First-principles data

## rhombohedral copper niobium vanadium oxide (Cu2NbVO6) (No. 146)
r²SCAN results
remark: doubtful
hole effective mass (harmonic mean over directions): 3.570 m_0

## cubic barium iron lead oxide (Ba2FePbO6) (No. 225)
TM results
remark: not the ground state
volume per atom: 14.0 Å³ per atom